At the DFT-LDA level, FeTaS4 in P-6m2 shows a mean density of states in a window of roughly ±0.2 eV centred on E_F of 0.670 states/eV per atom, a spin polarization near the Fermi level of -14.13 % and a maximum atom-resolved spin moment of 1.310 μB.

According to WC, Mo2RhNiAl4 in R-3m (4 GPa) has a mean density of states in a window of roughly ±0.2 eV centred on E_F of 1.089 states/eV per atom.

According to DFT (PBE), TaV2MoO6 in R3 has a mean density of states in a window of roughly ±0.2 eV centred on E_F of 0.451 states/eV per atom, a spin polarization near the Fermi level of 75.32 % and a maximum atom-resolved spin moment of 1.470 μB.

At the DFT (PBE) level, Au3CdNiSe4 in P-43m shows a mean density of states in a window of roughly ±0.2 eV centred on E_F of 0.716 states/eV per atom, a spin polarization near the Fermi level of -1.35 % and a maximum atom-resolved spin moment of 0.511 μB.

According to DFT (PBE), LaPt2Si2 in P4/nmm (+2.4% shear deformation between [001] and [110]) has a mean density of states in a window of roughly ±0.2 eV centred on E_F of 0.523 states/eV per atom, a ΔE vs. the undeformed cell of 2.257 meV per atom and a τ of 1.691 GPa.

According to revPBE, Sc2PCl3 in P4/mmm has a mean density of states in a window of roughly ±0.2 eV centred on E_F of 0.345 states/eV per atom.

According to DFT (PBEsol), FeCr2Se4 in C2/m (ε_biax = -3% in the (010) plane) has a mean density of states in a window of roughly ±0.2 eV centred on E_F of 0.901 states/eV per atom.

According to DFT-LDA, CsNbSe3 in Pm-3m has a mean density of states in a window of roughly ±0.2 eV centred on E_F of 0.442 states/eV per atom.

At the r2SCAN meta-GGA level, MgAg4Sn in F-43m (remark: doubtful) shows a mean density of states in a window of roughly ±0.2 eV centred on E_F of 0.159 states/eV per atom.

According to vdW-DF2, IrNiGeSi in Pmn21 has a mean density of states in a window of roughly ±0.2 eV centred on E_F of 0.181 states/eV per atom.

At the DFT-LDA level, WGeSi in Cmcm (remark: doubtful) shows a mean density of states in a window of roughly ±0.2 eV centred on E_F of 0.153 states/eV per atom.

According to PW91, Co4Al3Fe in P4/mmm (ε_biax = +1% in the (100) plane) has a mean density of states in a window of roughly ±0.2 eV centred on E_F of 0.375 states/eV per atom, a spin polarization near the Fermi level of 50.09 % and a maximum atom-resolved spin moment of 2.822 μB.

According to DFT (PBE), body-centered cubic V (ε_biax = +0.5% in the (110) plane) has a mean density of states in a window of roughly ±0.2 eV centred on E_F of 1.709 states/eV per atom, a Fermi velocity averaged over the Fermi surface of 4.072 10⁵ m/s, a ΔE vs. the undeformed cell of 0.401 meV per atom and an average of the two in-plane principal stresses (tension taken as positive) of 0.751 GPa.

According to DFT (PBE), MoReTe4 in P-6m2 (6 GPa) has a mean density of states in a window of roughly ±0.2 eV centred on E_F of 0.595 states/eV per atom.

According to TPSS, AgAl in P-6m2 (-1% biaxial strain in the (0001) plane) has a mean density of states in a window of roughly ±0.2 eV centred on E_F of 0.238 states/eV per atom, a Fermi velocity averaged over the Fermi surface of 9.971 10⁵ m/s, a ΔE vs. the undeformed cell of 1.631 meV per atom and an average of the two in-plane principal stresses (tension taken as positive) of -1.465 GPa.

According to revTPSS, TiSSe in P-3m1 has a mean density of states in a window of roughly ±0.2 eV centred on E_F of 0.258 states/eV per atom.